Simulation summary

When GeZr$_2$ [I4/mcm, No. 140] is calculated with LDA (VWN), the density of states within about 0.2 eV of the Fermi level is 0.510 states/eV per atom. We ran DFT (PBEsol) on C$_3$Mo$_2$Ti [I4/mmm, No. 139] and found that its density of states within about 0.2 eV of the Fermi level is 0.449 states/eV per atom, its shear modulus (Hill average) is 197.4 GPa, its Young's modulus (Hill average) is 492.7 GPa, its elastic constant C11 is 595.9 GPa, its elastic constant C12 is 249.6 GPa and its elastic constant C13 is 127.5 GPa.